DFT results

| Formula | Functional | Remark | Reaction energy (each species adsorbed separately) [eV] |
|---|---|---|---|
| the reaction CH3N(CH)CCHN(CH2)CH2* → CH3N(C)CCHN(CH2)CH2* + H* on Ni-terminated δ-Ni2Si(100) (axes b < a < c) | RPBE//rev-vdW-DF2 | not checked against measurements | 0.57 |